formula & symmetry & system & method & theoretical direct band gap [eV] \\
\hline
Sn2CdPbSe4 & No. 12 & - & DSH+SOC & 0.673 \\
SnF4 & I-43m & at 6 GPa & PBEsol0 & 4.380 \\
Mo2WS4Te2 & No. 8 & - & HSE06+D3(BJ) & 1.854 \\
ScOF & F-43m & - & HSE06 & 6.859 \\